With optB86b-vdW, we obtain for Mg4Ge4SN7 [P1] (dopants far apart) (remark: doubtful: it includes the strain energy of another functional's geometry) an E(pair) − E(isolated defects) of -0.406 eV.
Calculations on an atomically thin sheet of BC8 (two solute atoms near each other) with Tersoff (force field) yield an E(pair) − E(isolated defects) of 1.397 eV.
Calculations on Y2Sc2Si2O9F [P1] (close pair) with PW91 (remark: doubtful: it includes the strain energy of another functional's geometry) yield an E(pair) − E(isolated defects) of -2.017 eV.
Calculations on In7Sb7S7P2Te12 [P1] (two solute atoms near each other) with r2SCAN+D3(BJ) (remark: doubtful: the cells may differ in a second way, such as a distortion that only some of them made, so their differences needn't come from the stated change) yield an E(pair) − E(isolated defects) of 0.423 eV.
With PBE+D3(BJ), we obtain for Ti2Sn2AsSe7 [Cm] (close pair) an E(pair) − E(isolated defects) of -0.474 eV.
With Stillinger-Weber (force field), we obtain for Cd9TeSe8 [Cm] (two solute atoms near each other) an E(pair) − E(isolated defects) of 0.001 eV.
Calculations on Ga8As7S [Cm] (close pair) with SevenNet-0+D3(BJ) (machine-learned potential) yield an E(pair) − E(isolated defects) of 0.106 eV.
With LAK, we obtain for ordered BSi6.5Sn7.5 [Cm] (two solute atoms near each other) (remark: doubtful: it includes the strain energy of another functional's geometry) an E(pair) − E(isolated defects) of 0.216 eV.
With LDA, we obtain for W4PS5Se2 [Cm] (dopants far apart) (remark: doubtful: it includes the strain energy of another functional's geometry) an E(pair) − E(isolated defects) of 0.091 eV.
Calculations on Si6ON7 [Pm] (close pair) with r2SCAN (remark: doubtful: it includes the strain energy of another functional's geometry) yield an E(pair) − E(isolated defects) of -2.764 eV.
With SevenNet-0 (machine-learned potential), we obtain for Pb7SbS8 [Cm] (dopants far apart) an E(pair) − E(isolated defects) of 0.054 eV.
Calculations on ordered Ge4.5Si12.5P [Cm] (dopants far apart) with PBEsol yield an E(pair) − E(isolated defects) of -0.036 eV.